Q: What does r2SCAN give for the (210) surface of Sc3MgN (Pm-3m)?
A: The work function is 3.0 eV.

Q: What does r2SCAN give for rhombohedral Mn2Co4InSn(11-23) surface (R-3m)?
A: The work function is 4.2 eV.

Task: estimate the r2SCAN result for tetragonal KMnTe2(110) surface (I-4m2).
Answer: work function 4.5 eV

Q: What does r2SCAN give for the (132) surface of LiFe2Ru6Al3 (Immm)?
A: The work function is 4.6 eV.

Q: What does r2SCAN give for trigonal ScGe3Te6(0001) surface (P312)?
A: The work function is 5.3 eV.

Task: estimate the r2SCAN result for the (11-23) surface of TiTaReOs (R-3m).
Answer: work function 4.2 eV

Task: estimate the r2SCAN result for trigonal Mg6GaSi2(0001) surface (P-3m1).
Answer: work function 3.5 eV

Q: What does PBEsol give for tetragonal HfNb2Sn(212) surface (P42/mmc)?
A: The work function is 3.9 eV.

Q: What does r2SCAN give for the (10-1) surface of La4TiV4O15 (C2/c)?
A: The work function is 3.1 eV.

Task: estimate the r2SCAN result for CuAl2-type Ta2Ni(211) surface (without spin polarization).
Answer: work function 4.5 eV

Q: What does r2SCAN give for cubic Li2PdAg(311) surface (Fm-3m)?
A: The work function is 3.3 eV.

Task: estimate the r2SCAN result for tetragonal Mo5Si2As(110) surface (I4/mcm).
Answer: work function 4.8 eV

Q: What does PBEsol give for tetragonal TiNbRu4Ga2(111) surface (P4/mmm)?
A: The work function is 4.2 eV.

Q: What does r2SCAN give for the (10-13) surface of Mn3Ni2Cu (P-3m1)?
A: The work function is 4.2 eV.

Q: What does r2SCAN give for cubic Mg6Sn2NH(110) surface (Fm-3m)?
A: The work function is 3.3 eV.

Q: What does r2SCAN give for trigonal Mg6SnO3(01-14) surface (P-3m1)?
A: The work function is 3.0 eV.

Q: What does r2SCAN+rVV10 give for trigonal ZrNb5(10-12) surface (P-3m1)?
A: The work function is 4.5 eV.

Task: estimate the r2SCAN result for tetragonal CoNi2Ga7(111) surface (I4/mmm) (without spin polarization).
Answer: work function 4.3 eV

Q: What does r2SCAN give for the (201) surface of V3B2 (P4/mbm)?
A: The work function is 4.5 eV.

Task: estimate the r2SCAN+rVV10 result for rutile niobium dioxide(100) surface (P42/mnm).
Answer: work function 4.6 eV

Task: estimate the r2SCAN result for the (011) surface of Nd3WCr2B12 (Cmmm).
Answer: work function 3.7 eV

Task: estimate the r2SCAN result for the (001) surface of YSc2O4 (Cmcm).
Answer: work function 3.6 eV

Task: estimate the r2SCAN result for tetragonal MnCr2O6(101) surface (P42/mnm).
Answer: work function 6.7 eV

Task: estimate the r2SCAN result for tetragonal ErZr2TaRu4(001) surface (P4/mmm).
Answer: work function 2.6 eV

Task: estimate the r2SCAN result for orthorhombic manganese tetraboride(110) surface (Immm).
Answer: work function 4.9 eV

Task: estimate the r2SCAN result for the (100) surface of AgO (P42/m).
Answer: work function 5.7 eV

Q: What does PBEsol give for monoclinic ScHfB4(11-3) surface (C2/m)?
A: The work function is 4.1 eV.

Task: estimate the r2SCAN result for monoclinic Sc6N5(10-1) surface (C2/m).
Answer: work function 2.5 eV

Task: estimate the r2SCAN result for monoclinic MgCrCo2P2(101) surface (P21/m).
Answer: work function 3.8 eV

Task: estimate the r2SCAN+D4 result for the (21-37) surface of TaW6 (R-3m).
Answer: work function 4.2 eV

Q: What does r2SCAN give for trigonal Ti7Ge2N10(0001) surface (P-3m1)?
A: The work function is 5.3 eV.

Task: estimate the r2SCAN result for tetragonal PtAu4(110) surface (I4/m).
Answer: work function 5.1 eV